- arsenic trioxide (As$_{2}$O$_{3}$) (space group P-1, no. 2): LDA enthalpy of formation -1.39 eV/atom [measured: As2O3 (phase not stated): formation enthalpy = -1.362 eV/atom (298 K)]
- LiFe$_{3}$Cr$_{2}$O$_{8}$ (space group Imm2, no. 44): r²SCAN+U enthalpy of formation -2.01 eV/atom
- α-silver metavanadate: PBEsol enthalpy of formation -1.68 eV/atom
- RbSbSe$_{2}$ (space group P-1, no. 2): r²SCAN+rVV10 enthalpy of formation -0.82 eV/atom
- LaRh3ZnSi (space group P-6m2): PBEsol enthalpy of formation -0.81 eV/atom
- Ti$_{5}$Rh$_{3}$ (space group Im-3m, no. 229): PBE enthalpy of formation -0.61 eV/atom
- AgAlP$_{2}$Se$_{6}$ (space group C2, no. 5): r²SCAN+D4 enthalpy of formation -0.39 eV/atom
- Ca$_{6}$AgAl (space group Pmn2$_{1}$, no. 31): PBE enthalpy of formation -0.14 eV/atom
- Cs$_{2}$AgAsI$_{6}$ (space group Fm-3m, no. 225): r²SCAN enthalpy of formation -0.88 eV/atom
- Sc$_{2}$Hf$_{5}$O$_{13}$ (space group P1, no. 1): PBE enthalpy of formation -3.42 eV/atom
- Sc$_{3}$Pt$_{2}$Sn$_{3}$ (space group P6$_{3}$/mcm, no. 193): r²SCAN enthalpy of formation -0.60 eV/atom
- Ba$_{4}$Fe$_{3}$TiO$_{12}$ (space group Im-3, no. 204): r²SCAN enthalpy of formation -2.50 eV/atom
- potassium hydrosulfide (KSH) (space group P2$_{1}$/m, no. 11): r²SCAN+rVV10 enthalpy of formation -0.92 eV/atom [measured: KSH (R-3m): formation enthalpy = -265.1 kJ/mol, or -0.91586 eV/atom (298 K)]
- K2SrCdBi2 (space group Pmc21): r²SCAN+rVV10 enthalpy of formation -0.69 eV/atom
- LaIrSbO (space group P4/nmm, no. 129): r²SCAN enthalpy of formation -1.92 eV/atom
- BaAg$_{2}$SnS$_{4}$ (space group I222, no. 23): r²SCAN enthalpy of formation -0.93 eV/atom
- GdAlGeH (space group P3m1, no. 156): r²SCAN enthalpy of formation -0.49 eV/atom
- LaRuGe (space group P4/nmm): PBE enthalpy of formation -0.68 eV/atom
- Mn$_{2}$Rh$_{4}$AlSn (space group P4/mmm, no. 123): r²SCAN enthalpy of formation -0.73 eV/atom
- La$_{2}$Cu$_{2}$Al (space group P4/mbm, no. 127): r²SCAN enthalpy of formation -0.26 eV/atom
- K$_{2}$Zr$_{2}$S$_{5}$ (space group C2/m, no. 12): r²SCAN+rVV10 enthalpy of formation -1.76 eV/atom
- Cs$_{2}$MnP$_{2}$ (space group Ibam, no. 72): r²SCAN enthalpy of formation -0.51 eV/atom
- TlFe(SeO$_{4}$)$_{2}$ (space group P-3m1, no. 164): r²SCAN enthalpy of formation -0.90 eV/atom
- SrLaCd (space group P4/mbm): r²SCAN enthalpy of formation -0.16 eV/atom
- Y$_{2}$Tc$_{2}$O$_{7}$ (space group Fd-3m, no. 227): r²SCAN enthalpy of formation -2.75 eV/atom
- SbCl$_{3}$F$_{6}$ (space group P-1, no. 2): r²SCAN+D4 enthalpy of formation -1.65 eV/atom
- Ru7B3 (space group P63mc), no spin: r²SCAN enthalpy of formation -0.14 eV/atom
- cesium molybdate (Cs$_{2}$MoO$_{4}$) (space group P6$_{3}$mc, no. 186): PBE enthalpy of formation -2.12 eV/atom [measured: Cs2MoO4 (rhombic, Pnma): formation enthalpy = -1514.6 kJ/mol (298 K)]
- La$_{3}$Au$_{3}$Bi$_{4}$ (space group I-43d, no. 220): r²SCAN enthalpy of formation -0.94 eV/atom
- orthorhombic bismuth nickelate (space group Pnma, no. 62): r²SCAN enthalpy of formation -1.14 eV/atom
- Ni$_{3}$Cu (space group I4/mmm, no. 139): PBE enthalpy of formation 0.03 eV/atom
- HgCH$_{4}$ (space group P2$_{1}$/m, no. 11): r²SCAN+D4 enthalpy of formation 0.05 eV/atom